DFT results

- near-interfacial V_O in an amorphous HfO2/In3GaZn2O8 bilayer, both layers amorphous, site in the amorphous In3GaZn2O8 film, 2.9 Å off interface 1, bonds to 2 gallium and 2 indium: HSE06 (remark: one site in one model; one charge is only metastable; the glass itself may hold the carrier; includes a wider rearrangement of the stack; not converged with the cell's size; a charge may be bound only by the small cell; a lower structure may be missing; this method missed its lab check; includes rebonding) vertical level above valence band of amorphous In3GaZn2O8 (charge +1 to +2) 1.57 eV, relaxation energy after the vertical transition (charge +1 to +2) 1.31 eV, mass-weighted displacement ΔQ between the charge states (+2/+1) 21.3 amu^½ Å
- interstitial hydrogen near the interface between amorphous Al2O3 and the underlying amorphous In3GaZn2O8, z = 0.5 Å into a-Al2O3 (z = 0 at interface 2), nearest bonded atoms 1 O at q = +1, 1 In and 1 Zn at q = -1: HSE06 (remark: one site in one model; a metastable level; this method missed its lab check; includes rebonding) vertical level above valence band of amorphous In3GaZn2O8 (charge -1 to 0) 0.05 eV, relaxation energy after the vertical transition (charge -1 to 0) 1.09 eV, mass-weighted displacement ΔQ between the charge states (0/-1) 14.4 amu^½ Å